Computed values

formula & space group & system & functional & remark & result \\
\hline
TlS3Cl & R3m & - & LDA & - & ΔE_f -0.10 eV/atom \\
In2Al5As6Sb & R3m & under biaxial strain of -1.5% in the (0001) plane & PBEsol & without LO-TO splitting & maximum zone-center phonon frequency (no LO-TO splitting) 368 cm^-1 \\